Relaxed structures from a DFT study of N2 adsorbed on Ru(0001) precovered with 2.5 acac per nm²

They can include metastable forms and reference structures, such as a clean host or a free molecule. Learned potentials proposed many of the starting structures, and made any amorphous part.

A slab (C20H28N2O8Ru100), relaxed in rev-vdW-DF2 with the first 50 atoms held:
158
Lattice="13.5531 0 0 -6.7765 11.7373 0 0 0 25" pbc="T T F"
Ru 0 1.565 6
Ru 2.711 1.565 6
Ru 5.421 1.565 6
Ru 8.132 1.565 6
Ru 10.842 1.565 6
Ru -1.355 3.912 6
Ru 1.355 3.912 6
Ru 4.066 3.912 6
Ru 6.777 3.912 6
Ru 9.487 3.912 6
Ru -2.711 6.26 6
Ru 0 6.26 6
Ru 2.711 6.26 6
Ru 5.421 6.26 6
Ru 8.132 6.26 6
Ru -4.066 8.607 6
Ru -1.355 8.607 6
Ru 1.355 8.607 6
Ru 4.066 8.607 6
Ru 6.776 8.607 6
Ru -5.421 10.955 6
Ru -2.711 10.955 6
Ru 0 10.955 6
Ru 2.711 10.955 6
Ru 5.421 10.955 6
Ru 1.355 0.782 8.138
Ru 4.066 0.782 8.138
Ru 6.777 0.782 8.138
Ru 9.487 0.782 8.138
Ru 12.198 0.782 8.138
Ru 0 3.13 8.138
Ru 2.711 3.13 8.138
Ru 5.421 3.13 8.138
Ru 8.132 3.13 8.138
Ru 10.843 3.13 8.138
Ru -1.355 5.477 8.138
Ru 1.355 5.477 8.138
Ru 4.066 5.477 8.138
Ru 6.777 5.477 8.138
Ru 9.487 5.477 8.138
Ru -2.711 7.825 8.138
Ru 0 7.825 8.138
Ru 2.711 7.825 8.138
Ru 5.421 7.825 8.138
Ru 8.132 7.825 8.138
Ru -4.066 10.172 8.138
Ru -1.355 10.172 8.138
Ru 1.355 10.172 8.138
Ru 4.066 10.172 8.138
Ru 6.777 10.172 8.138
Ru 6.766 3.918 10.245
Ru 0.002 1.562 10.288
Ru 2.703 1.56 10.282
Ru 5.42 1.567 10.28
Ru 8.132 1.556 10.255
Ru 10.827 1.562 10.28
Ru -1.35 3.915 10.278
Ru 1.354 3.91 10.278
Ru 4.062 3.901 10.291
Ru 9.489 3.915 10.263
Ru 5.42 6.247 10.259
Ru 8.127 6.25 10.276
Ru -2.705 6.255 10.255
Ru -0.01 6.269 10.277
Ru 2.714 6.26 10.278
Ru -4.05 8.61 10.273
Ru -1.348 8.601 10.254
Ru 1.358 8.598 10.292
Ru 4.046 8.61 10.253
Ru 6.789 8.611 10.25
Ru -2.728 10.94 10.28
Ru -0.007 10.949 10.273
Ru 5.421 10.949 10.273
Ru -5.423 10.955 10.32
Ru 2.703 10.958 10.289
Ru 4.096 0.745 12.347
Ru 6.747 0.756 12.297
Ru 5.447 3.115 12.311
Ru -0.014 3.154 12.342
Ru 10.834 3.172 12.293
Ru 1.335 5.495 12.312
Ru 4.066 5.476 12.348
Ru 9.492 5.478 12.295
Ru 0.005 7.811 12.321
Ru 5.434 7.816 12.291
Ru 8.111 7.812 12.292
Ru -1.344 10.16 12.301
Ru 4.122 10.163 12.321
Ru 1.351 0.772 12.398
Ru 9.461 0.816 12.37
Ru 12.166 0.794 12.371
Ru 2.716 3.123 12.356
Ru 8.152 3.094 12.388
Ru -1.373 5.504 12.383
Ru 6.808 5.452 12.379
Ru -2.724 7.818 12.445
Ru 2.718 7.8 12.425
Ru -4.076 10.106 12.377
Ru 6.705 10.138 12.359
Ru 1.321 10.165 12.438
H 11.417 0.804 14.113
O 5.211 9.771 14.087
H 4.572 0.844 14.331
C 7.149 2.666 14.284
C 5.069 8.38 14.323
O 9.161 1.298 14.377
C 8.679 2.55 14.385
O 2.688 2.9 14.419
O -0.137 2.962 14.397
O 3.944 5.657 14.366
C -3.007 8.677 14.448
O -4.053 9.539 14.381
N 1.288 10.307 14.377
C -0.044 1.656 14.485
O 6.745 5.016 14.463
O -1.489 5.648 14.524
C -3.29 7.229 14.455
C 3.625 8.031 14.497
C 1.225 0.963 14.583
C 2.507 1.612 14.56
H 6.715 1.697 14.597
C 3.149 6.694 14.591
H 9.208 7.019 14.712
H 1.327 5.519 14.81
H -1.456 10.161 14.772
C 12.282 0.9 14.887
C 6.498 3.831 14.872
C 3.682 0.807 15.039
H 3.026 8.789 15.011
H -5.574 11.688 14.995
H 10.478 3.513 15.086
C -2.357 6.306 15.141
H 7.044 8.266 15.18
H -0.973 8.502 15.213
C -1.815 9.21 15.21
H -3.352 11.499 15.231
H 5.702 11.622 15.246
C 9.407 3.468 15.342
H 8.992 4.484 15.318
C 1.861 6.358 15.303
H 1.19 7.224 15.382
C 6.019 7.928 15.408
H 6.012 6.836 15.499
N 1.259 10.404 15.499
H 11.723 1.495 15.628
H 4.56 3.687 15.734
H 4.091 1.29 15.942
C 5.612 3.688 16.073
H 2.112 5.995 16.317
H -2.108 9.429 16.256
H 9.32 3.063 16.369
H 5.714 8.381 16.372
H 5.824 2.767 16.631
C -2.435 6.162 16.633
H 5.738 4.566 16.722
H -1.849 5.298 16.97
H -3.481 6.07 16.96
H -2.038 7.076 17.107

A slab (C20H28N2O8Ru100), relaxed in rev-vdW-DF2 with the first 50 atoms held:
158
Lattice="13.5531 0 0 -6.7765 11.7373 0 0 0 25" pbc="T T F"
Ru 0 1.565 6
Ru 2.711 1.565 6
Ru 5.421 1.565 6
Ru 8.132 1.565 6
Ru 10.842 1.565 6
Ru -1.355 3.912 6
Ru 1.355 3.912 6
Ru 4.066 3.912 6
Ru 6.777 3.912 6
Ru 9.487 3.912 6
Ru -2.711 6.26 6
Ru 0 6.26 6
Ru 2.711 6.26 6
Ru 5.421 6.26 6
Ru 8.132 6.26 6
Ru -4.066 8.607 6
Ru -1.355 8.607 6
Ru 1.355 8.607 6
Ru 4.066 8.607 6
Ru 6.776 8.607 6
Ru -5.421 10.955 6
Ru -2.711 10.955 6
Ru 0 10.955 6
Ru 2.711 10.955 6
Ru 5.421 10.955 6
Ru 1.355 0.782 8.138
Ru 4.066 0.782 8.138
Ru 6.777 0.782 8.138
Ru 9.487 0.782 8.138
Ru 12.198 0.782 8.138
Ru 0 3.13 8.138
Ru 2.711 3.13 8.138
Ru 5.421 3.13 8.138
Ru 8.132 3.13 8.138
Ru 10.843 3.13 8.138
Ru -1.355 5.477 8.138
Ru 1.355 5.477 8.138
Ru 4.066 5.477 8.138
Ru 6.777 5.477 8.138
Ru 9.487 5.477 8.138
Ru -2.711 7.825 8.138
Ru 0 7.825 8.138
Ru 2.711 7.825 8.138
Ru 5.421 7.825 8.138
Ru 8.132 7.825 8.138
Ru -4.066 10.172 8.138
Ru -1.355 10.172 8.138
Ru 1.355 10.172 8.138
Ru 4.066 10.172 8.138
Ru 6.777 10.172 8.138
Ru 2.717 6.252 10.248
Ru 4.079 8.608 10.248
Ru -0.006 1.575 10.276
Ru 2.705 1.575 10.261
Ru 5.426 1.564 10.277
Ru 8.127 1.575 10.278
Ru 10.847 1.567 10.274
Ru -1.35 3.913 10.282
Ru 1.351 3.906 10.281
Ru 4.07 3.907 10.278
Ru 6.769 3.907 10.275
Ru 9.496 3.909 10.278
Ru -2.718 6.275 10.29
Ru -0.003 6.276 10.267
Ru 5.429 6.266 10.258
Ru 8.139 6.253 10.276
Ru -4.063 8.61 10.288
Ru -1.363 8.6 10.3
Ru 1.343 8.611 10.259
Ru 6.772 8.605 10.284
Ru 2.718 10.948 10.262
Ru 5.402 10.947 10.279
Ru -5.42 10.961 10.265
Ru -2.709 10.952 10.283
Ru 0 10.963 10.288
Ru 1.371 0.801 12.294
Ru 4.023 0.802 12.333
Ru 6.78 0.803 12.347
Ru 12.206 0.758 12.344
Ru 10.871 3.139 12.342
Ru 2.707 3.162 12.318
Ru 8.134 3.179 12.346
Ru -1.344 5.501 12.332
Ru 1.398 5.455 12.292
Ru 4.056 5.465 12.306
Ru 6.761 5.491 12.293
Ru 9.478 5.471 12.309
Ru 2.667 7.796 12.331
Ru -4.089 10.209 12.342
Ru -1.335 10.177 12.348
Ru 1.367 10.172 12.307
Ru 6.772 10.195 12.299
Ru 9.496 0.773 12.39
Ru 0.043 3.135 12.44
Ru 5.396 3.161 12.436
Ru -2.719 7.825 12.444
Ru 0.053 7.803 12.377
Ru 5.405 7.814 12.385
Ru 8.11 7.79 12.371
Ru 4.103 10.123 12.392
H 7.483 7.923 14.218
C 2.72 8.982 14.209
H 3.88 0.367 14.323
N 9.429 0.921 14.341
H -1.574 5.836 14.275
O 5.014 8.164 14.344
O 12.614 0.65 14.407
O 6.586 1.077 14.354
C 5.535 1.882 14.414
O 11.189 3.179 14.361
O 8.053 3.599 14.444
C -1.131 3.658 14.435
O 0.65 7.741 14.355
C 2.005 7.713 14.427
C -3.958 8.723 14.435
H 2.053 9.865 14.404
O -4.145 10.033 14.4
C 4.168 9.228 14.477
O -1.229 10.082 14.454
C 5.681 3.319 14.632
C -2.625 8.153 14.636
C 0.034 2.817 14.664
C 4.271 1.235 14.935
C -0.073 1.412 14.946
C -1.045 5.077 14.932
C 8.413 7.909 14.894
C 6.962 3.864 15.024
H 3.46 1.955 15.096
H 0.876 3.323 15.142
H 4.825 3.791 15.125
H -0.03 5.443 15.115
H 2.227 5.676 15.127
H 8.671 6.873 15.131
C -1.611 9.091 15.118
H -2.661 7.223 15.21
C 2.56 6.693 15.396
H 3.657 6.713 15.404
N 9.359 1.049 15.451
H -5.435 11.651 15.565
C 4.523 10.034 15.703
H 5.583 10.312 15.676
H 7.974 8.411 15.777
H 3.923 10.941 15.816
H 4.525 0.72 15.881
H -1.648 5.136 15.859
C 0.811 0.783 15.99
H 6.438 5.71 15.966
C 6.997 4.789 16.21
H 1.532 1.494 16.411
H 2.183 6.927 16.411
H 8.034 5.043 16.461
C -1.087 8.934 16.514
H 4.348 9.39 16.587
H -0.775 7.893 16.682
H -0.238 9.61 16.678
H 0.167 0.409 16.803
H 6.503 4.328 17.079
H -1.89 9.165 17.236

A slab (C20H28N2O8Ru100), relaxed in rev-vdW-DF2 with the first 50 atoms held:
158
Lattice="13.5531 0 0 -6.7765 11.7373 0 0 0 25" pbc="T T F"
Ru 0 1.565 6
Ru 2.711 1.565 6
Ru 5.421 1.565 6
Ru 8.132 1.565 6
Ru 10.842 1.565 6
Ru -1.355 3.912 6
Ru 1.355 3.912 6
Ru 4.066 3.912 6
Ru 6.777 3.912 6
Ru 9.487 3.912 6
Ru -2.711 6.26 6
Ru 0 6.26 6
Ru 2.711 6.26 6
Ru 5.421 6.26 6
Ru 8.132 6.26 6
Ru -4.066 8.607 6
Ru -1.355 8.607 6
Ru 1.355 8.607 6
Ru 4.066 8.607 6
Ru 6.776 8.607 6
Ru -5.421 10.955 6
Ru -2.711 10.955 6
Ru 0 10.955 6
Ru 2.711 10.955 6
Ru 5.421 10.955 6
Ru 1.355 0.782 8.138
Ru 4.066 0.782 8.138
Ru 6.777 0.782 8.138
Ru 9.487 0.782 8.138
Ru 12.198 0.782 8.138
Ru 0 3.13 8.138
Ru 2.711 3.13 8.138
Ru 5.421 3.13 8.138
Ru 8.132 3.13 8.138
Ru 10.843 3.13 8.138
Ru -1.355 5.477 8.138
Ru 1.355 5.477 8.138
Ru 4.066 5.477 8.138
Ru 6.777 5.477 8.138
Ru 9.487 5.477 8.138
Ru -2.711 7.825 8.138
Ru 0 7.825 8.138
Ru 2.711 7.825 8.138
Ru 5.421 7.825 8.138
Ru 8.132 7.825 8.138
Ru -4.066 10.172 8.138
Ru -1.355 10.172 8.138
Ru 1.355 10.172 8.138
Ru 4.066 10.172 8.138
Ru 6.777 10.172 8.138
Ru 6.763 3.906 10.244
Ru 5.413 6.248 10.248
Ru -2.696 6.255 10.249
Ru 4.046 8.617 10.243
Ru 6.792 8.619 10.249
Ru 0.002 1.567 10.284
Ru 2.704 1.567 10.286
Ru 5.43 1.565 10.282
Ru 8.129 1.558 10.252
Ru 10.838 1.577 10.274
Ru -1.359 3.912 10.307
Ru 1.353 3.913 10.283
Ru 4.062 3.896 10.29
Ru 9.487 3.902 10.277
Ru -0.005 6.272 10.28
Ru 2.717 6.262 10.28
Ru 8.128 6.257 10.271
Ru -4.047 8.619 10.27
Ru -1.344 8.609 10.256
Ru 1.369 8.605 10.295
Ru -2.724 10.943 10.288
Ru -5.414 10.958 10.325
Ru -0.003 10.956 10.268
Ru 2.702 10.955 10.273
Ru 5.422 10.956 10.271
Ru 6.783 0.77 12.306
Ru 9.489 0.772 12.303
Ru 12.151 0.797 12.316
Ru 1.343 5.503 12.317
Ru 4.086 5.481 12.346
Ru 6.795 5.487 12.303
Ru 9.494 5.508 12.281
Ru 0.017 7.821 12.322
Ru 5.446 7.825 12.28
Ru 8.111 7.813 12.288
Ru -1.326 10.167 12.302
Ru 4.119 10.215 12.335
Ru 4.099 0.741 12.362
Ru 1.325 0.778 12.404
Ru -0.004 3.141 12.37
Ru 2.709 3.133 12.351
Ru 5.467 3.113 12.353
Ru 8.143 3.137 12.424
Ru 10.797 3.142 12.383
Ru -1.338 5.529 12.367
Ru -2.72 7.831 12.438
Ru 2.739 7.803 12.429
Ru -4.064 10.113 12.388
Ru 6.697 10.16 12.364
Ru 1.329 10.195 12.468
O 5.25 9.796 14.098
H 4.67 0.792 14.206
C 5.121 8.397 14.306
O 2.722 2.929 14.39
C 8.927 2.992 14.417
O 10.215 3.398 14.378
C 7.874 4.075 14.38
O 4.081 5.653 14.376
C -3.349 7.184 14.418
C -2.972 8.631 14.434
O -3.982 9.538 14.39
N 1.288 10.245 14.4
C 2.579 1.634 14.496
O -0.013 3.022 14.458
O 5.659 3.187 14.475
O -1.48 5.681 14.491
C 3.687 8.02 14.493
C 1.283 0.997 14.603
C 3.251 6.668 14.591
C 0.065 1.763 14.726
H 8.324 5.033 14.678
H 9.146 7.079 14.709
H 1.45 5.451 14.774
C 3.775 0.836 14.934
H 9.339 0.938 14.938
H -1.395 10.04 14.891
C 6.585 3.827 15.035
H 3.072 8.759 15.014
H -5.509 11.728 15.032
C -2.469 6.192 15.068
H 7.116 8.283 15.124
H 12.355 0.052 15.225
H 11.535 1.679 15.22
H -3.261 11.548 15.216
H 7.652 1.429 15.252
C 8.697 1.77 15.278
C 1.962 6.296 15.283
H -0.974 8.346 15.258
C -1.792 9.08 15.265
C 12.456 1.127 15.443
H 6.102 6.82 15.393
H 1.273 7.146 15.371
C 6.102 7.917 15.355
N 1.268 10.268 15.53
H 4.266 1.389 15.752
H 8.983 1.994 16.325
H 2.208 5.916 16.293
H -2.121 9.247 16.31
H 5.814 8.307 16.352
H 12.656 1.224 16.528
C 6.362 4.258 16.456
C -2.735 5.805 16.493
H 5.316 4.564 16.59
H 9.787 5.43 16.588
H -2.034 5.024 16.809
H 7.043 5.067 16.752
H 6.561 3.394 17.116
H -2.652 6.688 17.148

A slab (C20H28N2O8Ru100), relaxed in rev-vdW-DF2 with the first 50 atoms held:
158
Lattice="13.5531 0 0 -6.7765 11.7373 0 0 0 25" pbc="T T F"
Ru 0 1.565 6
Ru 2.711 1.565 6
Ru 5.421 1.565 6
Ru 8.132 1.565 6
Ru 10.842 1.565 6
Ru -1.355 3.912 6
Ru 1.355 3.912 6
Ru 4.066 3.912 6
Ru 6.777 3.912 6
Ru 9.487 3.912 6
Ru -2.711 6.26 6
Ru 0 6.26 6
Ru 2.711 6.26 6
Ru 5.421 6.26 6
Ru 8.132 6.26 6
Ru -4.066 8.607 6
Ru -1.355 8.607 6
Ru 1.355 8.607 6
Ru 4.066 8.607 6
Ru 6.776 8.607 6
Ru -5.421 10.955 6
Ru -2.711 10.955 6
Ru 0 10.955 6
Ru 2.711 10.955 6
Ru 5.421 10.955 6
Ru 1.355 0.782 8.138
Ru 4.066 0.782 8.138
Ru 6.777 0.782 8.138
Ru 9.487 0.782 8.138
Ru 12.198 0.782 8.138
Ru 0 3.13 8.138
Ru 2.711 3.13 8.138
Ru 5.421 3.13 8.138
Ru 8.132 3.13 8.138
Ru 10.843 3.13 8.138
Ru -1.355 5.477 8.138
Ru 1.355 5.477 8.138
Ru 4.066 5.477 8.138
Ru 6.777 5.477 8.138
Ru 9.487 5.477 8.138
Ru -2.711 7.825 8.138
Ru 0 7.825 8.138
Ru 2.711 7.825 8.138
Ru 5.421 7.825 8.138
Ru 8.132 7.825 8.138
Ru -4.066 10.172 8.138
Ru -1.355 10.172 8.138
Ru 1.355 10.172 8.138
Ru 4.066 10.172 8.138
Ru 6.777 10.172 8.138
Ru 1.366 3.903 10.247
Ru 0.001 1.57 10.287
Ru 2.712 1.571 10.286
Ru 5.426 1.565 10.273
Ru 8.132 1.552 10.277
Ru 10.837 1.565 10.28
Ru -1.345 3.911 10.273
Ru 4.058 3.913 10.261
Ru 6.778 3.922 10.275
Ru 9.474 3.912 10.28
Ru -2.714 6.258 10.277
Ru 0.005 6.262 10.269
Ru 2.712 6.256 10.256
Ru 5.43 6.261 10.278
Ru 8.133 6.261 10.276
Ru -4.065 8.61 10.283
Ru -1.35 8.62 10.298
Ru 1.338 8.604 10.262
Ru 4.061 8.611 10.278
Ru 6.768 8.608 10.258
Ru -5.423 10.962 10.265
Ru -2.712 10.953 10.288
Ru -0.013 10.955 10.286
Ru 2.717 10.951 10.281
Ru 5.413 10.963 10.278
Ru 1.336 0.785 12.309
Ru 6.768 0.797 12.31
Ru 9.484 0.772 12.341
Ru 0.03 3.143 12.316
Ru 5.4 3.134 12.291
Ru 8.087 3.105 12.347
Ru 10.868 3.156 12.348
Ru -1.366 5.472 12.29
Ru 4.076 5.495 12.307
Ru 9.482 5.464 12.344
Ru -2.7 7.807 12.344
Ru 2.751 7.797 12.291
Ru 5.394 7.819 12.306
Ru 8.093 7.86 12.337
Ru -4.102 10.182 12.349
Ru 6.788 10.179 12.289
Ru 4.082 0.824 12.362
Ru 12.235 0.791 12.404
Ru 2.716 3.155 12.396
Ru 1.347 5.491 12.418
Ru 6.738 5.484 12.434
Ru 0.032 7.785 12.366
Ru 4.104 10.148 12.363
Ru -1.362 10.182 12.439
Ru 1.367 10.163 12.409
H 10.384 3.59 14.172
H 3.677 1.248 14.267
H 8.456 8.202 14.272
O 9.728 0.804 14.371
C 10.903 1.387 14.426
C 0.632 4.9 14.381
O 9.169 5.476 14.37
C 7.953 6.008 14.404
C 1.264 6.302 14.392
O 0.403 7.333 14.365
N 1.544 10.103 14.352
O -3.956 10.292 14.416
O 7.699 2.991 14.461
O 2.41 3.293 14.535
O -2.541 7.735 14.452
O 4.542 10.107 14.481
C -2.726 10.774 14.453
C 12.13 0.629 14.623
C 6.766 5.189 14.634
C -1.565 9.906 14.625
H -0.418 4.999 14.705
C 4.178 0.462 14.925
C 10.898 2.831 14.862
C 7.892 7.436 14.894
C 1.352 3.807 15.018
C 6.905 3.805 15.017
H 2.995 7.454 15.002
C 5.329 10.967 14.982
H 5.214 0.756 15.121
H -0.611 1.192 15.09
H -1.667 3.204 15.141
H 5.938 5.713 15.123
H 6.868 7.785 15.061
C -1.868 8.562 15.111
H -0.752 10.395 15.164
H 3.165 5.695 15.268
C 2.458 6.537 15.298
N 1.65 10.066 15.469
H 7.327 10.498 15.59
H 10.194 2.919 15.709
H 3.568 0.569 15.842
H 5.006 3.28 15.84
H 8.48 7.498 15.83
C 6.31 10.505 16.027
C 6.064 3.303 16.16
H 2.101 6.683 16.336
H 6.378 2.292 16.445
C 0.941 3.333 16.388
H 6.057 9.492 16.36
H 1.073 2.244 16.48
C -1.472 8.201 16.512
H -0.09 3.614 16.639
H -1.613 7.126 16.68
H -0.424 8.482 16.687
H 6.325 11.192 16.887
H 6.13 3.979 17.026
H 1.605 3.809 17.131
H -2.096 8.77 17.223
